First-principles data

[r2SCAN+rVV10] (021) CsDyCdTe3 surface (space group Cmcm, No. 63), half a layer of Dy termination above Te: surface energy γ = 0.5 J m⁻²
[r²SCAN] (100) Ba3Au2In4 surface (space group C2/m, No. 12), half a layer of In termination above Ba: surface energy γ = 0.6 J m⁻²
[r²SCAN] (110) pyroxene CaZnGe2O6 surface, O termination above ZnO: surface energy γ = 0.8 J m⁻²
[r²SCAN] (10-10) Hf2GaC surface (space group P63/mmc, No. 194), Ga (out of Hf2Ga) termination above 2 Hf (out of Hf2Ga) and 2 C: surface energy γ = 2.0 J m⁻²
[r²SCAN] (10-2) K2Na2IrO4 surface (space group P21/c, No. 14), K termination above Na: surface energy γ = 0.5 J m⁻²
[r²SCAN] (112) Ca3ZnO4 surface (space group P4/mmm, No. 123), CaO termination above CaZnO2: surface energy γ = 1.0 J m⁻²
[r²SCAN] (110) In2GeS4 surface (space group C2/m, No. 12), half a layer of Ge termination above S: surface energy γ = 0.3 J m⁻²
[r²SCAN] (0001) Mg2Rh3Te surface (space group P-3m1, No. 164), half a layer of Te termination above Rh: surface energy γ = 1.1 J m⁻²
[r²SCAN] (10-14) NaTmS2 surface (space group R-3m, No. 166), S termination above NaTm: surface energy γ = 0.5 J m⁻²
[r2SCAN+rVV10] CsAlBr4 (cesium tetrabromoaluminate) (space group Pnma, No. 62), (001) facet, Br termination above Br and CsBr2: surface energy γ = 0.1 J m⁻²
[r²SCAN] (101) BaLa2ZnS5 surface (space group I4/mcm, No. 140), half a layer of S termination above S and La: surface energy γ = 0.7 J m⁻²
[r2SCAN+rVV10] (0001) Bi2In2Te5 surface (space group P-3m1, No. 164), Te termination above In: surface energy γ = 0.2 J m⁻²